Calculated properties

MoTi(0 0 1) slab in P2<sub>1</sub>/m, 10.1-Å-thick slab by PBE → average nearest-neighbour interatomic distance 2.568 angstrom, z<sub>max</sub> − z<sub>min</sub> of the slab's atomic positions 8.516 angstrom, separation of the closest pair of atoms 2.464 angstrom